## junction between InxGa1−xAs (x = 0.6875) and In0.25Ga0.75As0.625Sb0.375, (001) orientation, at the in-plane lattice constant of In0.625Al0.375As
HSE06 with spin–orbit coupling results
electron barrier from the first layer into the second: 0.337 eV
hole barrier from the first layer into the second: -0.321 eV
computed first layer's gap: 0.464 eV
computed second layer's gap: 0.480 eV

## junction between AlxGa1−xN (x = 0.625) and InxAl1−xN (x = 0.0625), (10−10) orientation, at the in-plane lattice constant of Al0.625Ga0.375N
HSE06 with spin–orbit coupling results
electron barrier from the first layer into the second: 0.136 eV
computed first layer's gap: 4.62 eV
computed second layer's gap: 4.89 eV

## In0.875Ga0.125As/InP on In0.625Al0.375As(001)
HSE06 with spin–orbit coupling results
electron barrier from the first layer into the second: 0.459 eV
hole barrier from the first layer into the second: 0.487 eV
computed first layer's gap: 0.362 eV
computed second layer's gap: 1.31 eV

## junction between Ge1−xSnx (x = 0.125) and Si1−xGex (x = 0.6875), (001) orientation, at the in-plane lattice constant of Si0.3125Ge0.6875
HSE06 with spin–orbit coupling results
electron barrier from the first layer into the second: 0.0226 eV
hole barrier from the first layer into the second: 0.577 eV
computed second layer's gap: 0.931 eV

## junction between GaAs1−xPx (x = 0.0625) and InxGa1−xP (x = 0.5), (001) orientation, at the in-plane lattice constant of GaAs
HSE06 with spin–orbit coupling results
electron barrier from the first layer into the second: 0.143 eV
hole barrier from the first layer into the second: 0.443 eV
computed first layer's gap: 1.35 eV
computed second layer's gap: 1.94 eV

## junction between AlxGa1−xN (x = 0.1875) and In0.125Al0.75Ga0.125N, (0001) orientation, at the in-plane lattice constant of Al0.1875Ga0.8125N
HSE06 with spin–orbit coupling results
electron barrier from the first layer into the second: 0.278 eV
computed first layer's gap: 3.60 eV
computed second layer's gap: 4.10 eV

## junction between SrxCa1−xHfO3 (x = 0.5) and AgNbO3, (001) orientation, at the in-plane lattice constant of Sr0.5Ca0.5HfO3
a dielectric-dependent hybrid with spin–orbit coupling results
remark: this method failed a lab check: barrier for electrons
electron barrier from the first layer into the second: -2.96 eV

## In0.1875Ga0.8125As0.3125Sb0.6875/AlAs0.1875Sb0.8125 on InAs(001)
HSE06 with spin–orbit coupling results
electron barrier from the first layer into the second: 0.680 eV
hole barrier from the first layer into the second: 0.452 eV
computed first layer's gap: 0.340 eV
computed second layer's gap: 1.47 eV